| Compound | Space group | Method | Result |
|---|---|---|---|
| PtZrBa | #129 | r2SCAN meta-GGA | interband imaginary permittivity ε″ at 3 eV 11; interband imaginary permittivity ε″ at 5 eV 7.6 |
| MgZr2In | I4/mmm | r2SCAN meta-GGA | interband imaginary permittivity ε″ at 0.5 eV 70; interband imaginary permittivity ε″ at 0.75 eV 46; interband imaginary permittivity ε″ at 1 eV 25; interband imaginary permittivity ε″ at 1.25 eV 21; interband imaginary permittivity ε″ at 1.5 eV 19; interband imaginary permittivity ε″ at 2 eV 16 |
| RuCoSi | #129 | r2SCAN meta-GGA | interband imaginary permittivity ε″ at 3 eV 14; interband imaginary permittivity ε″ at 5 eV 8.2 |
| La3Ag11 | Immm | r2SCAN meta-GGA | interband imaginary permittivity ε″ at 3 eV 6.4; interband imaginary permittivity ε″ at 5 eV 6.6 |
| Pd3RhMg4 | #166 | r2SCAN meta-GGA | interband imaginary permittivity ε″ at 0.5 eV 64; interband imaginary permittivity ε″ at 0.75 eV 40; interband imaginary permittivity ε″ at 1 eV 28; interband imaginary permittivity ε″ at 1.25 eV 23; interband imaginary permittivity ε″ at 1.5 eV 20; interband imaginary permittivity ε″ at 2 eV 14 |
| AuNiAs2 | #164 | r2SCAN meta-GGA | interband imaginary permittivity ε″ at 0.5 eV 38; interband imaginary permittivity ε″ at 0.75 eV 50; interband imaginary permittivity ε″ at 1 eV 40; interband imaginary permittivity ε″ at 1.25 eV 42; interband imaginary permittivity ε″ at 1.5 eV 41; interband imaginary permittivity ε″ at 2 eV 22 |
| Zn15Pt2Sr2 | #166 | r2SCAN meta-GGA | interband imaginary permittivity ε″ at 3 eV 11; interband imaginary permittivity ε″ at 5 eV 5.0 |
| NiCu2Au | Pmmm | r2SCAN meta-GGA | interband imaginary permittivity ε″ at 0.5 eV 31; interband imaginary permittivity ε″ at 0.75 eV 34; interband imaginary permittivity ε″ at 1 eV 42; interband imaginary permittivity ε″ at 1.25 eV 37; interband imaginary permittivity ε″ at 1.5 eV 30; interband imaginary permittivity ε″ at 2 eV 18 |
| PtNbTa2 | #131 | r2SCAN meta-GGA | interband imaginary permittivity ε″ at 0.5 eV 92; interband imaginary permittivity ε″ at 0.75 eV 69; interband imaginary permittivity ε″ at 1 eV 53; interband imaginary permittivity ε″ at 1.25 eV 44; interband imaginary permittivity ε″ at 1.5 eV 42; interband imaginary permittivity ε″ at 2 eV 36 |
| IrRh2Te6 | #12 | r2SCAN meta-GGA | interband imaginary permittivity ε″ at 0.5 eV 16; interband imaginary permittivity ε″ at 0.75 eV 23; interband imaginary permittivity ε″ at 1 eV 17; interband imaginary permittivity ε″ at 1.25 eV 21; interband imaginary permittivity ε″ at 1.5 eV 20; interband imaginary permittivity ε″ at 2 eV 24 |
| La3Se2S | #164 | r2SCAN+rVV10 | interband imaginary permittivity ε″ at 0.5 eV 19; interband imaginary permittivity ε″ at 0.75 eV 7.3; interband imaginary permittivity ε″ at 1 eV 3.9; interband imaginary permittivity ε″ at 1.25 eV 2.5; interband imaginary permittivity ε″ at 1.5 eV 2.3; interband imaginary permittivity ε″ at 2 eV 2.0 |
| SnHfCuS4 | #74 | r2SCAN meta-GGA | interband imaginary permittivity ε″ at 3 eV 7.3; interband imaginary permittivity ε″ at 5 eV 8.3 |
| Ga2Au8Ca | #12 | r2SCAN meta-GGA | interband imaginary permittivity ε″ at 3 eV 6.8; interband imaginary permittivity ε″ at 5 eV 5.4 |
| RuCr3N | #221 | r2SCAN meta-GGA | interband imaginary permittivity ε″ at 3 eV 14; interband imaginary permittivity ε″ at 5 eV 8.8 |
| SrMgAg4Al2 | R-3m | r2SCAN meta-GGA | interband imaginary permittivity ε″ at 0.5 eV 65; interband imaginary permittivity ε″ at 0.75 eV 29; interband imaginary permittivity ε″ at 1 eV 25; interband imaginary permittivity ε″ at 1.25 eV 26; interband imaginary permittivity ε″ at 1.5 eV 14; interband imaginary permittivity ε″ at 2 eV 7.8 |
| MnTi | #221 | r2SCAN meta-GGA | interband imaginary permittivity ε″ at 0.5 eV 74; interband imaginary permittivity ε″ at 0.75 eV 45; interband imaginary permittivity ε″ at 1 eV 27; interband imaginary permittivity ε″ at 1.25 eV 21; interband imaginary permittivity ε″ at 1.5 eV 16; interband imaginary permittivity ε″ at 2 eV 14 |
| InV4C2S | #187 | r2SCAN meta-GGA | interband imaginary permittivity ε″ at 0.5 eV 71; interband imaginary permittivity ε″ at 0.75 eV 45; interband imaginary permittivity ε″ at 1 eV 40; interband imaginary permittivity ε″ at 1.25 eV 26; interband imaginary permittivity ε″ at 1.5 eV 24; interband imaginary permittivity ε″ at 2 eV 18 |
| HfNi5P4 | Immm | r2SCAN meta-GGA | interband imaginary permittivity ε″ at 3 eV 12; interband imaginary permittivity ε″ at 5 eV 9.8 |
| Ir2TaTiY | #119 | r2SCAN meta-GGA | interband imaginary permittivity ε″ at 3 eV 12; interband imaginary permittivity ε″ at 5 eV 15 |
| Ni5Sc6 | #71 | r2SCAN meta-GGA | interband imaginary permittivity ε″ at 3 eV 12; interband imaginary permittivity ε″ at 5 eV 9.4 |
| TaMgN2 | #141 | r2SCAN meta-GGA | interband imaginary permittivity ε″ at 3 eV 5.7; interband imaginary permittivity ε″ at 5 eV 4.5 |
| Rh9Y3B2As | #164 | r2SCAN meta-GGA | interband imaginary permittivity ε″ at 0.5 eV 6.3; interband imaginary permittivity ε″ at 0.75 eV 7.7; interband imaginary permittivity ε″ at 1 eV 21; interband imaginary permittivity ε″ at 1.25 eV 32; interband imaginary permittivity ε″ at 1.5 eV 39; interband imaginary permittivity ε″ at 2 eV 27 |
| V5S4 | #87 | r2SCAN meta-GGA | interband imaginary permittivity ε″ at 0.5 eV 27; interband imaginary permittivity ε″ at 0.75 eV 29; interband imaginary permittivity ε″ at 1 eV 24; interband imaginary permittivity ε″ at 1.25 eV 27; interband imaginary permittivity ε″ at 1.5 eV 25; interband imaginary permittivity ε″ at 2 eV 18 |
| Ca3Ni3Zn | Cmcm | r2SCAN meta-GGA | interband imaginary permittivity ε″ at 3 eV 10; interband imaginary permittivity ε″ at 5 eV 2.9 |